DFT results

ordered Ba0.5Sr0.5CaNCl in R3m, no. 160, 2:2 superlattice by PET-MAD-S 1.6+D3(BJ) (machine-learned potential) => E_f -1.80 eV atom⁻¹
ordered CdTe0.5Se0.5 in P6_3mc, no. 186 by PET-OMat-S (machine-learned potential) => E_f -0.53 eV atom⁻¹